DFT results

Crystal & Symmetry & Case & Theory & Result \\
\hline
H$_2$FeO$_2$ & - & freestanding sheet & hybrid DFT (HSE06) & ionization energy 2.5 eV \\
ThBiTe & P4/nmm & - & AM05 & D(E) averaged from about 0.2 eV below to about 0.2 eV above E$_F$ 0.472 states/eV per atom \\